First-principles data

Compound, Space group, Theory, Result
TlV(SO₄)₂, "R3̄, #148", r2SCAN+U, average partial charge on thallium by Bader partitioning 0.89 e; average partial charge on vanadium by Bader partitioning 2.08 e; average partial charge on sulfur by Bader partitioning 4.10 e; average partial charge on oxygen by Bader partitioning -1.40 e
Li₂PdTeO₆, "Pnn2, #34", DFT-r2SCAN, average partial charge on lithium by Bader partitioning 0.91 e; average partial charge on palladium by Bader partitioning 1.55 e; average partial charge on tellurium by Bader partitioning 3.37 e; average partial charge on oxygen by Bader partitioning -1.12 e
Ag₃VTe₄, "Pmn2₁, #31", r2SCAN+rVV10, average partial charge on silver by Bader partitioning 0.17 e; average partial charge on vanadium by Bader partitioning 1.18 e; average partial charge on tellurium by Bader partitioning -0.42 e
Sc4Pd3Ga, R-3m, DFT-r2SCAN, average partial charge on scandium by Bader partitioning 1.57 e; average partial charge on palladium by Bader partitioning -1.67 e; average partial charge on gallium by Bader partitioning -1.25 e